{"formula": "interstitial H near the interface of Si2N2O on Si(001)", "case": "0.8 Å into the amorphous Si2N2O from interface 1, bonded to 1 Si at charge +1, bonded to 1 Si at charge -1, Fermi level at the VBM of Si, against H2 molecules", "xc": "DFT-HSE06", "remark": "one site in one model; not checked against measurements", "defect formation energy E_f for q = -1 [eV]": 1.31}
{"formula": "interstitial O near the SiO2/Si0.75Ge0.25(110) interface, with the Si0.75Ge0.25 strained to Si", "case": "8.7 Å into the Si0.75Ge0.25 from interface 1, bonded to 2 Si at charge 0, Fermi level at the VBM of Si0.75Ge0.25, against O2 molecules", "xc": "HISS", "remark": "one site in one model; not checked against measurements", "defect formation energy E_f for q = 0 [eV]": -2.61}
{"formula": "F_O in amorphous In-Ga-Zn-O (In:Ga:Zn = 2:2:1)", "case": "at an O site originally bonded to Zn at 1.98 Å, Zn at 1.99 Å, In at 2.13 Å, In at 2.33 Å, Fermi level at the conduction band minimum, against ½F2 and ½O2", "xc": "DFT-HSE06", "remark": "a learned potential made the glass; not checked against measurements; one site in one model; includes a lasting rearrangement of the glass", "E^f (q = +1) [eV]": -0.86}
{"formula": "interstitially incorporated O close to where an amorphous Al2O3 film meets bixbyite-phase In2O3(001)", "case": "0.0 Å into the amorphous Al2O3 from interface 2, bonded to 2 Al + 1 O at charge +2, bonded to 4 In at charge -2, Fermi level at the VBM of bixbyite In2O3, against O2 molecules", "xc": "DFT-r2SCAN", "remark": "one site in one model; its depth differs with its charge; not checked against measurements", "defect formation energy E_f for q = -1 [eV]": 3.34}
{"formula": "CH2* on dmbd-precovered Ru(0001) (1.3 dmbd/nm²)", "case": "1.59 nm² cell, dmbd: 2,3-dimethylbutadiene", "xc": "optB88-vdW//rev-vdW-DF2", "remark": "the same calculation in rev-vdW-DF2 missed its lab check on clean surfaces", "formation energy w.r.t. CH4(g) + H2(g) [eV]": 0.62}
{"formula": "near-interface V_Ga at Al2SiO5/GaN(0001)", "case": "1.5 Å into the GaN from interface 2, the N face, (000-1), of GaN against Al2SiO5, at a site bonded to 4 N, Fermi level at the VBM of GaN, against α-Ga", "xc": "DFT-r2SCAN", "remark": "one site in one model; the defect moves or rebonds away from this site; includes a wider rearrangement of the stack; not converged with the cell's size; not checked against measurements", "defect formation energy E_f for q = +4 [eV]": 3.54, "defect formation energy E_f for q = +3 [eV]": 3.51}
{"formula": "N on O's site in amorphous In-Ga-Zn oxide (In:Ga:Zn = 1:1:4)", "case": "at an O site originally bonded to Ga at 1.83 Å, Zn at 1.98 Å, In at 2.05 Å, Fermi level at the conduction band minimum, against ½N2 and ½O2", "xc": "DFT-HSE06", "remark": "a learned potential made the glass; not checked against measurements, and a related check on crystals missed; one site in one model; includes a lasting rearrangement of the glass", "E^f (q = +1) [eV]": 4.93}
{"formula": "Zr(cyclo[CCHCHCHCH])Cl3 adsorbed on Al-terminated D023-ZrAl3(110)", "xc": "RPBE//rev-vdW-DF2", "remark": "the same calculation in rev-vdW-DF2 missed its lab check", "energy of formation from Zr(s), CH4(g), HCl(g) and H2(g) [eV]": 1.20}